DFT results

4H-SiC in P6_3mc, F–vacancy complex (F(C)–v(C)), lowest-energy configuration for each charge state / HSE06 (remark: its two charges lie on unlike sites or axes; not checked against measurements) / transition level above valence band (+1/0): 2.22 eV / pressure coefficient of the transition level's height above the valence band (+1/0): 7 meV/GPa / pressure coefficient of the transition level's depth below the conduction band (+1/0): -5 meV/GPa
HfZrO4 in Pc, C on O's site next to interstitial H, polar orthorhombic phase, Hf and Zr in alternate (001) planes, charge 0, spin 1/2, on the O site with 2 Hf and 1 Zr at a mean 2.11 Å, about C1 symmetry, nucleus: H with 1 C at 1.10 Å, 1 Zr at 2.43 Å and 2 Hf at 2.48 to 2.54 Å, part of the defect, 1.1 Å from the atom with the most spin / DD-PBE0 on HSE06 geometries (remark: this charge is never the stable one) / isotropic ¹H hyperfine coupling a: -19.0 MHz / axial ¹H hyperfine coupling b (A∥ = a + 2b): -15.6 MHz / net spin on the atom (in its Voronoi cell): 0.058 electrons
gas-phase dissociative ionization e⁻ + Sn(NEtMe) → Sn⁺ + NEtMe + 2 e⁻ / PBE0-D3(BJ)//ωB97X-D3(BJ) (remark: not checked against measurements) / thermochemical threshold energy at 0 K: 9.57 eV
amorphous In-Ga-Zn oxide (In:Ga:Zn = 3:1:2), In atom (with a share of the trapped electrons; neighbours O at 2.11, 2.18 and 2.29 Å; nearest metal Zn at 2.67 Å; 4.36 Å from the defect) at interstitial H (charge -1; as a hydroxyl; nearest metals Ga at 2.3 Å, In at 2.7 Å, In at 2.7 Å, Zn at 3.1 Å and In at 3.2 Å) / r2SCAN ΔSCF (remark: not checked against measurements; a learned potential made the glass; metals trap two of the electrons, and in HSE06 such forms are almost never as stable as charge +1; includes a lasting rearrangement of the glass; without the cell's charged background, about 0.2 eV higher per unit of positive charge) / core-level In 3d binding-energy shift (relative to its element's mean in the defect-free film): -0.30 eV
SiCl on Pt(111), supercell area of 1.29 nm² / rev-vdW-DF2 / work function (0.8 per nm²): 5.75 eV / mean Bader charge per adsorbate (0.8 per nm²): 1.33 e / work function (3.1 per nm²): 5.33 eV / mean Bader charge per adsorbate (3.1 per nm²): 1.31 e / work function (6.2 per nm²): 5.33 eV / mean Bader charge per adsorbate (6.2 per nm²): 1.26 e
beta-Ga2O3, Ga self-interstitial (Ga(i)), charge +2, spin 1/2, about Cs symmetry, nucleus: O with 4 Ga at 1.90 to 2.12 Å, 1.9 Å from the atom with the most spin, mean of 2 alike / PBEsol on HSE06 geometries (remark: this charge is never the stable one) / isotropic ¹⁷O hyperfine coupling a: -73.4 MHz / axial ¹⁷O hyperfine coupling b (A∥ = a + 2b): -8.12 MHz / quadrupole coupling eQVzz/h of ¹⁷O: 1.96 MHz / net spin on the atom (in its Voronoi cell): 0.059 electrons
wurtzite-type AlN with boron substituted on 4.17% of the cation sites, (0001) layer, -1% biaxial strain, one quasi-random Al46B2N48 structure, lowest polarization-inversion path found with no constraint on the path, 48 formula units / r2SCAN+rVV10 / volume per cation site (at the transition state): 20.37 Å³ / c/a ratio (at the transition state): 1.656 / calculated band gap (at the transition state): 4.63 eV
GaN in P6_3mc, WZ, isotropic in-plane tensile strain in (0001), out-of-plane σ_zz = 0 / HSE06 on r2SCAN geometries (remark: on a coarse k-mesh that may miss the band edges) / band gap (at r2SCAN's highest stress): 1.45 eV